DFT results

Task: estimate the DFT-PBEsol result for Cd2 O1 Te3 Zn2 (No. 5) (remark: without LO-TO splitting).
Answer: highest Γ-point phonon frequency 445 1/cm

Q: What does DFT-PBEsol give for Cd3 Mg1 S3 Se1 (No. 156) (at 3 GPa)?
A: The calculated minimum direct band gap is 1.067 eV.

Q: What does DFT (LDA) give for Ge3 S2 Se2 Te2 (No. 156)?
A: The formation energy from the elements is -0.13 eV per atom.

Task: estimate the DFT (r2SCAN) result for As1 Mg1 Ru1 (No. 189).
Answer: mean density of states in a window of roughly ±0.2 eV centred on E_F 0.380 states/eV per atom

Q: What does hybrid DFT (HSE06) give for Al2 In1 P2 Sb1 (No. 156) ((0001)-plane biaxial strain: +3.6%)?
A: The calculated energy band gap is 0.32 eV.

Task: estimate the r2SCAN+rVV10 result for Ba1 Br3 Cs1 (No. 167).
Answer: formation energy from the elements -2.46 eV per atom

Task: estimate the PET-OMAD-S (machine-learned potential) result for Ga3 La1 Rh1 (No. 107).
Answer: lowest optical phonon frequency at Γ (imaginary shown as negative) 67.41 1/cm

Task: estimate the PET-OMAD-S (machine-learned potential) result for Ag1 Ba1 Bi1 Sr1 (No. 216) (remark: without LO-TO splitting).
Answer: highest Γ-point phonon frequency 97 1/cm